Computed values

PBEsol gives H(i)–Mg(B) in h-boron nitride (expt. lattice, q = 0, sym. Cs) a H-N bond distance at the defect site of 1.038 Å and a d(H···N) from the defect H to the closest acceptor it faces of 2.139 Å. PBEsol at r2SCAN's lattice predicts that Fe on Ga's site next to interstitial H in wurtzite GaN (P63mc) (charge 0, Cs symmetry) has a H-N bond distance at the defect site of 1.047 Å. PBEsol at r2SCAN's lattice gives H(i)–Ti(Si) in β-silicon nitride (P6_3/m, #176) (Cs-symmetric defect, net charge 0) a H-N bond distance at the defect site of 1.043 Å.